{"formula": "orthorhombic BaSn₂Ge", "sg": "#63", "xc": "r2SCAN", "V/N [Å³ per atom]": 30.1}
{"formula": "trigonal Cd(OH)Br", "sg": "#156", "xc": "r2SCAN+rVV10", "V/N [Å³ per atom]": 16.0}